Compound, Space group, System, Theory, Result
Cu3IrGa8, Pm-3m, -, r2SCAN, vL (polycrystal) 4.289 km/s; S-wave velocity of the polycrystalline material 2.059 km/s; Debye temperature (elastic) 272.7 K
Zn4CdS2Se3, R3m, (0001) in-plane biaxial strain of -2.4%, PET-OMat-S (machine-learned potential), volume 23 Å^3/atom
InB3N4, Amm2, +1.5% biaxial strain in the (010) plane, r2SCAN, volume 10 Å^3/atom
Rh4Cr, I4/m, (001) in-plane biaxial strain of -3%, BLYP, magnetization M 0.3 μ_B/atom